With r²SCAN+D3(BJ), we obtain for Bi substituting for Te (site 2 of 2) in InGa2TeSe2 in P3m1 (1 in 8) a lattice constant a of 3.941 Å, a cell length c of 25.07 Å, a mean distance between the dopant and its 3 nearest neighbours of 2.750 Å and a change in average atomic volume of -0.026 %. Calculations on a (10-11) film of Pt2B (about 10 Å thick, with Ni for the outermost Pt) with HSE06 yield a calculated energy gap of 0.00 eV. Calculations on the (100) AlGaBa surface in #129 (11.1 Å film) with optB88-vdW yield an electron work function of 2.95 eV. With PBEsol, we obtain for the (010) Cu7Pt3 surface in #12 (7.5 Å film) an average DOS within approximately ±0.2 eV of the Fermi level of 0.482 states/eV per atom.